Simulation summary

Compound  Space group  Theory  Log moment slope with log volume  Hydrostatic bulk modulus [GPa]
Co4 Sc1 Zr1  F-43m  r2SCAN  1.66  153
O6 Pt1 Sr2 Zn1  I4/m  r2SCAN  0.04  146
As1 Fe2 N1 Y1  Cmcm  r2SCAN  1.01  133
Ba12 Bi1 Pd6  Im-3  r2SCAN  0.26  18.3
B1 Co3  Pnma  r2SCAN  1.02  241
Zn3MnF8  Cm  r2SCAN+U  0.01  63.8
Co1 Ga3 Zr4  Pmm2  r2SCAN  2.64  121
As1 Cr3 Cu2 S8  R-3m  r2SCAN  0.71  93.4
Cr2 Ga3 Zn9  P-3m1  r2SCAN  3.06  71.1
K1 Se8 Ti5  C2/m  r2SCAN  1.30  49.8
C2 In1 Ta1 V2  P63/mmc  r2SCAN  5.51  180
C2 Cr1 Ga2 Mn3  P3m1  r2SCAN  1.15  136
La2Co3RuAs4  P-4m2  r2SCAN  6.09  133
Fe1 Mo1 V6  P4/mmm  r2SCAN  7.52  159
Pd4 Ti5 W1  P4/mmm  r2SCAN  1.44  163
Mg1 Rh2 Sb1  Fm-3m  r2SCAN  2.49  155
As1 Mn1 Pd4 Pt1  P4/mmm  r2SCAN  0.20  169
ScZr2Ir2  Cmcm  r2SCAN  2.76  157
As2 Fe1 V1  Pmn21  r2SCAN  0.83  122
Rh1 Sn2 Y6  P-62m  r2SCAN  -0.23  63.4
Al2 Ti3 Zn1  Cmmm  r2SCAN  0.87  114
Ca4 Rh1 Sn1  C2/c  r2SCAN  -2.86  28.2
Ga4 Mn1 Ti1  P4/mmm  r2SCAN  3.06  88.7
Fe8 Ir1 Zr3  R3m  r2SCAN  0.94  158
Fe1 In1 La2 O6  P21/c  r2SCAN+U  0.03  167
C1 N1 Sc4  P2/m  r2SCAN  0.07  92.5
Co1 La2 Y2  C2/m  r2SCAN  3.17  30.6
Fe1 Mn1 O4  P2/c  r2SCAN+U  0.37  202
LaNi4Cu  P-6m2  r2SCAN  2.28  140
La2Co4Ge3As  P4mm  r2SCAN  1.31  108
Fe3 Nb2 Sn1  P63/mmc  r2SCAN  1.33  156
Al1 Ti2  Cmcm  r2SCAN  4.61  109